Computed values

1. BaCu2O2 in I41/amd, face: (1 1 6): r²SCAN area fraction of {116} facets in the Wulff shape 20 %